Simulation summary

compound & symmetry & system & method & result \\
\hline
TiRe & - & (010) film, about 9 Å thick ({110} on the underlying cubic axes) & RPBE & vacuum work function 4.1 eV \\
niobium diphosphide (NbP2) & C2/m & (1 0 0)-oriented surface, 3.9 Å film & GGA-PBEsol & computed VBM–CBM gap 0.0 eV \\